At the ωB97M-V/SMD//B3LYP-D4 with no outer waters level, the monocation [Ba(OH)(H2O)7]⁺ in water solution (distorted dodecahedral, singlet) shows a Ba charge in Knizia's intrinsic atomic orbital scheme of 1.84 e, an IAO group charge averaged over the water ligands of 0.00 e, a q_IAO(OH ligand) of -0.83 e and a most positive H atomic charge (IAO) of 0.423 e.